Simulation summary

Compound; Space group; Theory; Result
Cu₄Zn₅; I4/mmm; r²SCAN; "bare intraband plasma frequency ħω_p 9.40 eV; minimum Drude plasma frequency over polarization directions 9.29 eV; lowest plasmon frequency 12.25 eV; localised surface plasmon Q factor (−ε1/ε2) for 633 nm light 0.82; fraction of incident sunlight absorbed by an opaque specimen 20 %; visible light transmission (VLT) through a 10 nm film 27 %"
Ga₄GePd₃Sr₂; P4̄m2; r²SCAN; "bare intraband plasma frequency ħω_p 4.49 eV; minimum Drude plasma frequency over polarization directions 2.24 eV; lowest plasmon frequency 12.55 eV; localised surface plasmon Q factor (−ε1/ε2) for 633 nm light 0.70; fraction of incident sunlight absorbed by an opaque specimen 32 %; visible light transmission (VLT) through a 10 nm film 31 %"
NbSb₂SiTi₄; I4/mcm; r²SCAN; "bare intraband plasma frequency ħω_p 2.64 eV; minimum Drude plasma frequency over polarization directions 2.21 eV; lowest plasmon frequency 18.49 eV; localised surface plasmon Q factor (−ε1/ε2) for 633 nm light 0.09; fraction of incident sunlight absorbed by an opaque specimen 45 %; visible light transmission (VLT) through a 10 nm film 29 %"
Ga₂IrSr; Cmcm; r²SCAN; "bare intraband plasma frequency ħω_p 4.48 eV; minimum Drude plasma frequency over polarization directions 2.46 eV; lowest plasmon frequency 13.60 eV; localised surface plasmon Q factor (−ε1/ε2) for 633 nm light 0.49; fraction of incident sunlight absorbed by an opaque specimen 42 %; visible light transmission (VLT) through a 10 nm film 37 %"
MgNiP; P4/nmm; r²SCAN; "bare intraband plasma frequency ħω_p 4.12 eV; minimum Drude plasma frequency over polarization directions 3.55 eV; lowest plasmon frequency 18.52 eV; fraction of incident sunlight absorbed by an opaque specimen 53 %; visible light transmission (VLT) through a 10 nm film 47 %; width of the hyperbolic frequency range 0.00 eV"
As₄Au₃Ba₂Cu; P4̄m2; r²SCAN; "bare intraband plasma frequency ħω_p 3.89 eV; minimum Drude plasma frequency over polarization directions 2.14 eV; lowest plasmon frequency 12.08 eV; fraction of incident sunlight absorbed by an opaque specimen 51 %; visible light transmission (VLT) through a 10 nm film 36 %; width of the hyperbolic frequency range 0.00 eV"
V2H; C2/m; r²SCAN; "bare intraband plasma frequency ħω_p 5.66 eV; minimum Drude plasma frequency over polarization directions 4.91 eV; lowest plasmon frequency 21.50 eV; fraction of incident sunlight absorbed by an opaque specimen 40 %; visible light transmission (VLT) through a 10 nm film 17 %; width of the hyperbolic frequency range 0.00 eV"
Sc2Rh4ZnIn; R-3m; r²SCAN; "bare intraband plasma frequency ħω_p 4.26 eV; minimum Drude plasma frequency over polarization directions 4.19 eV; lowest plasmon frequency 13.22 eV; localised surface plasmon Q factor (−ε1/ε2) for 633 nm light 0.41; fraction of incident sunlight absorbed by an opaque specimen 43 %; visible light transmission (VLT) through a 10 nm film 34 %"
Al₇Cu₂Mg₃; R3̄m; r²SCAN; "bare intraband plasma frequency ħω_p 6.16 eV; minimum Drude plasma frequency over polarization directions 3.90 eV; lowest plasmon frequency 14.62 eV; localised surface plasmon Q factor (−ε1/ε2) for 633 nm light 0.86; fraction of incident sunlight absorbed by an opaque specimen 21 %; visible light transmission (VLT) through a 10 nm film 11 %"
Ca2PtAl4Ge2; I4/mmm; r²SCAN; "bare intraband plasma frequency ħω_p 1.66 eV; minimum Drude plasma frequency over polarization directions 1.02 eV; lowest plasmon frequency 15.21 eV; fraction of incident sunlight absorbed by an opaque specimen 55 %; visible light transmission (VLT) through a 10 nm film 21 %; width of the hyperbolic frequency range 0.00 eV"
Ca₂Pd₃Sb; R3̄m; r²SCAN; "bare intraband plasma frequency ħω_p 4.68 eV; minimum Drude plasma frequency over polarization directions 3.89 eV; lowest plasmon frequency 10.01 eV; localised surface plasmon Q factor (−ε1/ε2) for 633 nm light 0.46; fraction of incident sunlight absorbed by an opaque specimen 37 %; visible light transmission (VLT) through a 10 nm film 39 %"
Ca2IrN2; I4/mmm; r²SCAN; "bare intraband plasma frequency ħω_p 1.94 eV; minimum Drude plasma frequency over polarization directions 1.75 eV; lowest plasmon frequency 1.42 eV; photon-energy span of the clear window above the plasmon 0.00 eV; fraction of incident sunlight absorbed by an opaque specimen 60 %; visible light transmission (VLT) through a 10 nm film 35 %"